| Crystal | System | Method | Remark | Result |
|---|---|---|---|---|
| amorphous In-Zn oxide (In:Zn = 5:1) | 102 O atoms, defect-free, quenched sample 5 | r2SCAN with semicore states | such values missed their lab check; a learned potential made the glass | average magnitude of the ¹⁷O quadrupole coupling constant C_Q over all O atoms 2.91 MHz; average absolute ¹⁷O NQCC (C_Q) across the 28 sites bonded to 3 metal cations 4.46 MHz; average absolute ¹⁷O NQCC (C_Q) across the 73 sites bonded to 4 metal cations 2.34 MHz |
| a-In-Zn-O (cation ratio In:Zn = 2:1) | 96 O atoms, defect-free, quenched sample 7 | r2SCAN with semicore states | such values missed their lab check; a learned potential made the glass | average magnitude of the ¹⁷O quadrupole coupling constant C_Q over all O atoms 2.74 MHz; average absolute ¹⁷O NQCC (C_Q) across the 20 sites bonded to 3 metal cations 4.07 MHz; average absolute ¹⁷O NQCC (C_Q) across the 76 sites bonded to 4 metal cations 2.39 MHz |